Calculated properties

At the DFT (PBEsol) level, hcp iridium [P63/mmc] (remark: without LO-TO splitting) shows a top zone-centre optical mode of 206 cm-1.